{"compound": "Sn8Te7S", "space_group": "#160", "method": "r2SCAN+rVV10", "density [g/cm3]": 6.21, "E_compound − E_competing phases [meV atom⁻¹]": 21, "E_coh per atom [eV per atom]": 3.31, "N(EF) [per eV per atom]": 0.00}
{"compound": "Sr2AuSb", "space_group": "Fm-3m", "method": "HSE06", "Δn at 193 nm (HSE06 bands)": 0.000, "n(193 nm, HSE06)": 1.82}
{"compound": "Bi4Te3S3", "space_group": "R3m", "method": "r2SCAN", "ε∞ (r2SCAN)": 19.30}
{"compound": "LaFeSi", "space_group": "P4/nmm", "method": "r2SCAN+rVV10", "average volume per atom [Å³/atom]": 20.3}
{"compound": "HfZr5Si4", "space_group": "#83", "system": "(211) surface", "method": "r2SCAN", "work function Φ [eV]": 3.73}
{"compound": "Bi2Te4O11", "space_group": "#15", "method": "HSE06", "electronic part of the relative permittivity (εel)": 4.54, "wavenumber of the lowest optical phonon at the Γ point [cm-1]": 23, "highest Γ-point phonon frequency including LO–TO splitting [cm-1]": 806}
{"compound": "Ba4Nb14O23", "space_group": "#65", "method": "r2SCAN", "elastic shear modulus [GPa]": 98, "Young's modulus [GPa]": 250}
{"compound": "BaBi2O6", "space_group": "#162", "method": "r2SCANh", "theoretical smallest direct band-gap energy Eg,dir [eV]": 2.80, "density [g/cm3]": 6.95, "E_compound − E_competing phases [meV atom⁻¹]": -5, "experimental value": "optical gap 1.93 eV (diffuse reflectance)"}
{"compound": "Mg2SnSiN4", "space_group": "I-42m", "method": "r2SCAN+rVV10", "ΔHf [eV per atom]": -0.92}
{"compound": "In3Te2Se2", "space_group": "#12", "system": "(31-1) surface", "method": "r2SCAN+rVV10", "surface energy [J/m2]": 0.36}
{"compound": "PS2", "space_group": "P21", "method": "Boltzmann equation in r2SCAN+rVV10", "off-diagonal fraction κOD/κL at 300 K (BTE, r2SCAN) [%]": 7.00, "lattice thermal conductivity anisotropy ratio κ_max/κ_min at 300 K (BTE, r2SCAN)": 2.31, "smallest principal value of the lattice thermal conductivity tensor at 300 K from the Boltzmann transport equation with r²SCAN [W m⁻¹ K⁻¹]": 0.97, "mean phonon Γ/ω at 300 K (r2SCAN BTE) [%]": 1.40, "direction-averaged lattice contribution to the thermal conductivity at 300 K from Boltzmann transport theory at the r2SCAN level [W m⁻¹ K⁻¹]": 1.49}
{"compound": "BiSc3Te2", "space_group": "#166", "method": "isotropic Eliashberg theory in r2SCAN", "r2SCAN superconducting transition temperature from isotropic Eliashberg theory [K]": 0.0}
{"compound": "wurtzite InBi", "method": "HSE06+D3", "ΔHf [eV per atom]": 0.05}
{"compound": "Sc3C2", "space_group": "#166", "system": "element: Sc", "method": "r2SCAN", "mean Sc 2p3/2 core-level shift due to screening [eV]": 0.83}
{"compound": "Zr2Ni3", "space_group": "#43", "method": "phonons alone in r2SCAN, at 300 K", "r2SCAN electron mean free path at 300 K, including any spin-orbit correction [nm]": 2.6, "intrinsic (phonon-limited) resistivity ρ at 300 K [micro-ohm cm]": 95.82, "experimental value": "Zr2Ni3 (amorphous): resistivity 175 μΩ cm"}
{"compound": "TmHgO", "space_group": "P4/nmm", "method": "r2SCAN", "ΔHf [eV per atom]": -2.42}